{"compound": "alpha-aluminium oxide", "space_group": "R3̄c", "system": "complex of Mg incorporated on the Al sublattice and an Al vacancy, charge -1, spin 1/2, about C1 symmetry, nucleus: Al with 6 O at 1.82 to 1.99 Å, 1.92 Å from the atom with the most spin", "method": "HSE06", "remark": "the ground state is unsure; the isotropic part lacks core polarization", "principal ²⁷Al hyperfine coupling of smallest magnitude [MHz]": -21.4, "intermediate-magnitude principal value of the ²⁷Al hyperfine tensor [MHz]": -24.7, "²⁷Al principal hyperfine constant Aii (largest in magnitude) [MHz]": -24.9}